r2SCAN+rVV10 run on Tl5Bi (C2/m) finished: shear modulus G = 7 GPa, Young's modulus = 20 GPa
r2SCAN run on monoclinic MgZn7O8 (Cm, No. 8) finished: shear modulus G = 43 GPa, Young's modulus = 117 GPa
r2SCAN run on tetragonal CaHo2Zn3 (P4/mmm, No. 123) finished: shear modulus G = 34 GPa, Young's modulus = 85 GPa
r2SCAN run on orthorhombic Zr3GaN (Cmcm, No. 63) finished: shear modulus G = 97 GPa, Young's modulus = 241 GPa
r2SCAN run on Zr3InC (Pm-3m) finished: shear modulus G = 79.9 GPa, Young's modulus = 201 GPa
r2SCAN run on orthorhombic GdScS3 (Pnma, No. 62) finished: shear modulus G = 39 GPa, Young's modulus = 100 GPa
r2SCAN run on hexagonal MgCu2 (P63/mmc, No. 194) finished: shear modulus G = 40 GPa, Young's modulus = 107 GPa; vs observed: MgCu2 (Fd-3m): shear modulus 36 GPa (Voigt average from measured stiffnesses)
r2SCAN run on orthorhombic Zr3Ni4As4 (Immm, No. 71) finished: shear modulus G = 67 GPa, Young's modulus = 175 GPa
r2SCAN run on triclinic AlGe (P-1, No. 2) finished: shear modulus G = 44 GPa, Young's modulus = 107 GPa
r2SCAN+rVV10 run on monoclinic Sc5SnTe5 (C2/m, No. 12) finished: shear modulus G = 37 GPa, Young's modulus = 92 GPa
r2SCAN+rVV10 run on Pd3AgBi (Cm) finished: shear modulus G = 28 GPa, Young's modulus = 78 GPa
r2SCAN run on tetragonal Ca3Ti2O7 (I4/mmm, No. 139) finished: shear modulus G = 97 GPa, Young's modulus = 244 GPa
r2SCAN run on monoclinic Zn2NiTa2O8 (C2/c, No. 15) finished: shear modulus G = 58 GPa, Young's modulus = 156 GPa
r2SCAN+U run on orthorhombic Gd4Mo4O11 (Pbam, No. 55) finished: shear modulus G = 59 GPa, Young's modulus = 153 GPa
r2SCAN run on trigonal Hf3TaAl2C2 (P3m1, No. 156) finished: shear modulus G = 119 GPa, Young's modulus = 286 GPa
PBEsol run on LiBa2Ag3Bi4 (P-4m2) finished: shear modulus G = 19 GPa, Young's modulus = 51 GPa
r2SCAN run on hexagonal Zr5Sn3O (P63/mcm, No. 193), without spin polarization finished: shear modulus G = 67.2 GPa, Young's modulus = 172 GPa
r2SCAN run on tetragonal MgMn2Si2 (I4/mmm, No. 139) finished: shear modulus G = 50 GPa, Young's modulus = 130 GPa
r2SCAN+rVV10 run on G-phase Sc6Ni16Ge7 finished: shear modulus G = 79 GPa, Young's modulus = 205 GPa
r2SCAN run on SrLaIr (P21/m) finished: shear modulus G = 13 GPa, Young's modulus = 35 GPa
r2SCAN run on orthorhombic YPt2Au3 (Imm2, No. 44) finished: shear modulus G = 52 GPa, Young's modulus = 140 GPa
r2SCAN run on orthorhombic La3Ag2Zn2Si4 (Immm, No. 71) finished: shear modulus G = 59 GPa, Young's modulus = 144 GPa
r2SCAN+U run on orthorhombic YCoO3 (yttrium cobaltite) (Pnma, No. 62) finished: shear modulus G = 111 GPa, Young's modulus = 285 GPa
r2SCAN+rVV10 run on La2GaGe2 (C2/m) finished: shear modulus G = 44 GPa, Young's modulus = 110 GPa